Simulation summary

## antiparallel bilayer of H-WTe2 on PtS2 in AbC BaB stacking, stacking listed bottom to top, anions in uppercase, layers strained to a common in-plane lattice constant
optB86b-vdW results
remark: not checked against measurements; sensitive to the choice of valence shells
energy relative to AbC AcA stacking: 24.12 meV per unit cell
interlayer spacing between the facing atomic planes: 3.169 Å